{"compound": "Ge2N4O2PbSi", "space_group": "P1", "method": "hybrid DFT (HSE06)", "remark": "doubtful: it includes the strain energy of another functional's geometry", "energy of mixing from GeSiN2O and GePbN2O in the Cm structure [meV/atom]": -9.108}